Simulation summary

## BiSbTe$_3$ in P2/m, No. 10, Bi-site Sc, an ordered alloy
hybrid DFT (HSE06) results
remark: this method missed its lab check
only stable charge state: 0.00 e

## zinc-blende GaSb in F-43m, interstitial Pd
r²SCAN+rVV10 with HSE06 band edges results
remark: a lower state may be missing; a further charge may be stable
only stable charge state: 0.00 e

## α-Bi$_2$Te$_3$, Te-site O, on the 6c site with 3 Bi + 2 Te neighbours at a mean 3.36 Å
r²SCAN+rVV10 with HSE06 band edges results
remark: this method missed its lab check
only stable charge state: 0.00 e

## zinc-blende CdTe in F-43m, Co on Cd's site
DD-RSH-CAM results
remark: this method missed its lab check
only stable charge state: 0.00 e